Simulation summary

At the DFT (LDA) level, monoclinic (P21/c) ZrO2 with Se on 1.56% of the anion sites (Zr<sub>32</sub>O<sub>63</sub>Se cell at its equilibrium lattice parameters) (remark: not checked against measurements) shows an ε<sub>∞</sub> (mean) of 5.50.
According to DFT (LDA), tetragonal (P42/nmc) ZrO2 with In on 6.25% of the cation sites and compensating vacancies on 1.56% of the O sites (clamped to the polar phase's (111) plane at 0% biaxial strain, in its own lowest orientation, one quasi-random Zr30In2O63 cell) (remark: not checked against measurements) has an ε<sub>∞</sub> (mean) of 5.53.
According to DFT-r2SCAN, t-phase HfO<sub>2</sub> (P42/nmc) with 3.12% Ca (cation-site basis) and 1.56% compensating O vacancies (O-site basis) (fully relaxed, single Hf<sub>31</sub>CaO<sub>63</sub> SQS) (remark: not checked against measurements; the tetragonal cell is distorted, and is tetragonal only on average; the atoms moved further after the cell was relaxed, which leaves some stress) has an ε<sub>∞</sub> (mean) of 4.65.
At the DFT-PBEsol level, t-phase (P42/nmc) Hf<sub>0.5</sub>Zr<sub>0.5</sub>O<sub>2</sub> with P dopants on 12.5% and compensating vacancies on 3.12% of the cation sublattice (fully relaxed, single Zr<sub>14</sub>Hf<sub>13</sub>P<sub>4</sub>O<sub>64</sub> SQS) (remark: not checked against measurements; the tetragonal cell is distorted, and is tetragonal only on average) shows an ε<sub>∞</sub> (mean) of 4.95.